First-principles data

| crystal | space group | system | method | result |
|---|---|---|---|---|
| (101) AuAg surface | P4/mmm | 9.4 Å thick | GGA-PBEsol | mean nearest-neighbour (NN) spacing 2.854 Å; film thickness (nucleus to nucleus) 7.071 Å; shortest interatomic contact 2.854 Å |
| NiFe | - | (110) film, about 9 Å thick ({100} on the underlying cubic axes), with Cu for the outermost Fe | GGA-PBEsol | mean nearest-neighbour (NN) spacing 2.433 Å; thickness excluding van der Waals radii 7.025 Å; first-neighbor distance from a substitutional site to the film's host atoms 2.477 Å |
| (100) NbTi<sub>2</sub>Zr<sub>2</sub>N<sub>5</sub> surface | C2/m | 13.4 Å thick | GGA-PBEsol | mean nearest-neighbour (NN) spacing 2.078 Å; film thickness (nucleus to nucleus) 12.21 Å; shortest interatomic contact 1.903 Å |
| (0001) ilmenite-type TiNiO<sub>3</sub> surface | - | 18.1 Å thick | GGA-PBEsol | mean nearest-neighbour (NN) spacing 1.890 Å; film thickness (nucleus to nucleus) 15.96 Å; shortest interatomic contact 1.790 Å |